Computed values

Task: estimate the SevenNet-l3i5 (machine-learned potential) result for ordered Sn₀.₂₅Si₀.₂₅Ge₀.₅ (space group P4̄m2) (biaxial ε∥ = +0.75%, (100) plane).
Answer: strain energy 0.883 meV per atom and direction-averaged in-plane stress σip (positive for tension) 0.746 GPa